Q: What does GGA-PBEsol give for Zn$_2$HgCd$_2$Te$_5$ (space group I-4m2, tetragonal) (fixed Mg$_2$HgZn$_2$Te$_5$ cell)?
A: The calculated E$_g$ is 0.49 eV.

Q: What does r²SCAN give for Ni$_4$PdCoPt$_2$Si$_4$ (space group Amm2, orthorhombic) (biaxial ε$_∥$ = -1%, (001) plane)?
A: The longest Pt–X distance (X = first-shell neighbor) is 2.962 Å and the perpendicular strain ε$_⊥$ along the (001) normal is 0.902 %.

Task: estimate the r²SCAN result for Li$_3$ClI$_2$ (space group Imm2, orthorhombic).
Answer: formation enthalpy -1.69 eV/atom

Task: estimate the LDA result for WSn3S7Te (space group Pm).
Answer: calculated E$_g$ 0.00 eV